Computed values

At the PBEsol+DMFT level, cubic BaMoO3 (-0.5% uniaxial deformation along [001]) shows a largest persistent d-electron local moment in the paramagnet of 0.576 μB, a largest unscreened (instantaneous) d-shell local moment of 1.801 μB and a ratio of the quasiparticle effective mass to the band mass of 1.599. At the PBEsol+DMFT level, half-Heusler HfPdSn [F-43m] shows a largest persistent d-electron local moment in the paramagnet of 0.023 μB and a largest unscreened (instantaneous) d-shell local moment of 0.812 μB. At the PBEsol+DMFT level, IrRuO4 [P-42_1m] (superlattice with 2/2 periodicity) shows a largest persistent d-electron local moment in the paramagnet of 0.333 μB, a largest unscreened (instantaneous) d-shell local moment of 1.500 μB and a ratio of the quasiparticle effective mass to the band mass of 1.246. At the PBEsol+DMFT level, RuTe2 [Pa-3] shows a largest persistent d-electron local moment in the paramagnet of 0.000 μB and a largest unscreened (instantaneous) d-shell local moment of 1.334 μB. At the PBEsol+DMFT level, CoInSb [F-43m] shows a largest persistent d-electron local moment in the paramagnet of 0.172 μB, a largest unscreened (instantaneous) d-shell local moment of 1.347 μB and a ratio of the quasiparticle effective mass to the band mass of 1.331. According to PBEsol+DMFT, RuAg [Pm-3m] has a largest persistent d-electron local moment in the paramagnet of 0.523 μB, a largest unscreened (instantaneous) d-shell local moment of 1.695 μB and a ratio of the quasiparticle effective mass to the band mass of 1.503. At the PBEsol+DMFT level, NbS2 [C2/m] shows a largest persistent d-electron local moment in the paramagnet of 0.150 μB, a largest unscreened (instantaneous) d-shell local moment of 1.675 μB and a ratio of the quasiparticle effective mass to the band mass of 1.119. According to PBEsol+DMFT, Ru2PtGa4 [I4/mmm] has a largest persistent d-electron local moment in the paramagnet of 0.077 μB, a largest unscreened (instantaneous) d-shell local moment of 1.432 μB and a ratio of the quasiparticle effective mass to the band mass of 1.093. According to PBEsol+DMFT, MnCo3Ga2 [P2/m] has a largest persistent d-electron local moment in the paramagnet of 3.427 μB and a largest unscreened (instantaneous) d-shell local moment of 3.610 μB. At the PBEsol+DMFT level, FeRh2Pb [I4/mmm] shows a largest persistent d-electron local moment in the paramagnet of 2.882 μB and a largest unscreened (instantaneous) d-shell local moment of 3.004 μB. According to PBEsol+DMFT, NiAsS [Pmn2_1] has a largest persistent d-electron local moment in the paramagnet of 0.142 μB, a largest unscreened (instantaneous) d-shell local moment of 1.056 μB and a ratio of the quasiparticle effective mass to the band mass of 1.268. According to PBEsol+DMFT, ScTi2PtN [I4/mcm] has a largest persistent d-electron local moment in the paramagnet of 0.114 μB, a largest unscreened (instantaneous) d-shell local moment of 1.567 μB and a ratio of the quasiparticle effective mass to the band mass of 1.163. According to PBEsol+DMFT, Hf3VC4 [Pm-3m] has a largest persistent d-electron local moment in the paramagnet of 0.194 μB, a largest unscreened (instantaneous) d-shell local moment of 1.757 μB and a ratio of the quasiparticle effective mass to the band mass of 1.113. According to PBEsol+DMFT, CoSn2I6 [C2/m] (lattice parameters set to CoPb2I6 values) has a largest persistent d-electron local moment in the paramagnet of 2.957 μB and a largest unscreened (instantaneous) d-shell local moment of 2.966 μB. At the PBEsol+DMFT level, V2Mn [I4/mmm] shows a largest persistent d-electron local moment in the paramagnet of 0.059 μB, a largest unscreened (instantaneous) d-shell local moment of 1.875 μB and a ratio of the quasiparticle effective mass to the band mass of 1.232. According to PBEsol+DMFT, TaFe4Pd [F-43m] has a largest persistent d-electron local moment in the paramagnet of 1.353 μB, a largest unscreened (instantaneous) d-shell local moment of 2.168 μB and a ratio of the quasiparticle effective mass to the band mass of 3.153. According to PBEsol+DMFT, VWSb4 [Cm] has a largest persistent d-electron local moment in the paramagnet of 0.507 μB, a largest unscreened (instantaneous) d-shell local moment of 1.998 μB and a ratio of the quasiparticle effective mass to the band mass of 1.314. According to PBEsol+DMFT, Rh3As2 [P-4m2] has a largest persistent d-electron local moment in the paramagnet of 0.053 μB, a largest unscreened (instantaneous) d-shell local moment of 1.179 μB and a ratio of the quasiparticle effective mass to the band mass of 1.106. According to PBEsol+DMFT, Heusler Co2MnGa [Fm-3m] (+1.5% uniaxial deformation along [111]) has a largest persistent d-electron local moment in the paramagnet of 3.313 μB and a largest unscreened (instantaneous) d-shell local moment of 3.521 μB. According to PBEsol+DMFT, Ti2AsS2 [C2/m] has a largest persistent d-electron local moment in the paramagnet of 0.175 μB, a largest unscreened (instantaneous) d-shell local moment of 1.535 μB and a ratio of the quasiparticle effective mass to the band mass of 1.195. According to PBEsol+DMFT, NiIr7 [Fm-3m] has a largest persistent d-electron local moment in the paramagnet of 0.332 μB, a largest unscreened (instantaneous) d-shell local moment of 1.049 μB and a ratio of the quasiparticle effective mass to the band mass of 1.191. According to PBEsol+DMFT, TiTa2WN4 [P3m1] has a largest persistent d-electron local moment in the paramagnet of 0.120 μB, a largest unscreened (instantaneous) d-shell local moment of 1.448 μB and a ratio of the quasiparticle effective mass to the band mass of 1.116. According to PBEsol+DMFT, γ′-TaCo3 ((001) plane strained biaxially by +1.5%, remaining dimensions unchanged) has a largest persistent d-electron local moment in the paramagnet of 0.255 μB, a largest unscreened (instantaneous) d-shell local moment of 1.455 μB and a ratio of the quasiparticle effective mass to the band mass of 1.520. According to PBEsol+DMFT, Co2Al2GaSi [Imma] has a largest persistent d-electron local moment in the paramagnet of 0.175 μB, a largest unscreened (instantaneous) d-shell local moment of 1.337 μB and a ratio of the quasiparticle effective mass to the band mass of 1.300.